{"formula": "antifluorite sodium selenide", "sg": "Fm-3m, cubic", "xc": "LAK", "formation energy per atom [eV/atom]": -1.26, "experiment": "formation enthalpy -1.18 eV/atom (cubic, 298 K)"}